Simulation summary

r²SCAN+SOC predicts that TiMo (Imma, orthorhombic) has a density of states within about 0.2 eV of the Fermi energy of 1.171 states/eV per atom and an average electron speed at the Fermi level of 3.256 10⁵ m/s. LDA+SOC predicts that La2AgSi (Fm-3m, cubic) has a density of states within about 0.2 eV of the Fermi energy of 1.016 states/eV per atom and an average electron speed at the Fermi level of 2.271 10⁵ m/s. DFT-PBEsol predicts that TaIr2In (I4/mmm, tetragonal) has a density of states within about 0.2 eV of the Fermi energy of 0.332 states/eV per atom, an average electron speed at the Fermi level of 3.476 10⁵ m/s, a G_Hill of 101.4 GPa, a modulus of elasticity (Hill average) of 269.0 GPa, a C11 of 338.3 GPa and a C12 of 221.0 GPa. SCAN+rVV10 predicts that ZnHf4InC2 (P-6m2) (on the lattice of MgHf4InC2) has a density of states within about 0.2 eV of the Fermi energy of 0.434 states/eV per atom. hybrid DFT (HSE06) gives TaWZr2C4 (Pmm2, orthorhombic) a density of states within about 0.2 eV of the Fermi energy of 0.456 states/eV per atom. DFT-PBEsol gives NaIrF6 (R-3, rhombohedral) (+3% uniaxial strain along [1-100], other dimensions held) (remark: doubtful: it relaxed to a cell whose proportions differ from the given one's by over 8%) a density of states within about 0.2 eV of the Fermi energy of 0.963 states/eV per atom, an electron spin polarization in an energy window around E_F of -100 %, a maximum local spin moment of 0.994 μB, an energy relative to the unstrained structure of 0.563 meV atom⁻¹ and a uniaxial normal stress (compression negative) of 0.322 GPa. DFT (r2SCAN) gives SrCaAl2 (Amm2) a density of states within about 0.2 eV of the Fermi energy of 0.475 states/eV per atom, an average electron speed at the Fermi level of 5.408 10⁵ m/s, an intraband plasma frequency ω_p (isotropic average) of 3.960 eV and a direction-averaged ρλ of 20.82 10⁻¹⁶ Ω m². DFT (r2SCAN) predicts that TiNb3 (Fm-3m, cubic) has a density of states within about 0.2 eV of the Fermi energy of 1.710 states/eV per atom, an average electron speed at the Fermi level of 4.197 10⁵ m/s, an intraband plasma frequency ω_p (isotropic average) of 7.652 eV and a direction-averaged ρλ of 4.204 10⁻¹⁶ Ω m². hybrid DFT (HSE06) gives In3Sn (I4/mmm, tetragonal) (remark: doubtful: it relaxed to a cell whose proportions differ from the given one's by over 8%) a density of states within about 0.2 eV of the Fermi energy of 0.387 states/eV per atom and an average electron speed at the Fermi level of 11.67 10⁵ m/s. LDA (VWN) gives Ti5Co (P4/mmm, tetragonal) a density of states within about 0.2 eV of the Fermi energy of 1.327 states/eV per atom and a maximum local spin moment of 0.000 μB. rev-vdW-DF2 predicts that Nb2N (Pnnm, orthorhombic) has a density of states within about 0.2 eV of the Fermi energy of 0.485 states/eV per atom. GAM gives Ba4AsP (P4/mmm) a density of states within about 0.2 eV of the Fermi energy of 0.586 states/eV per atom.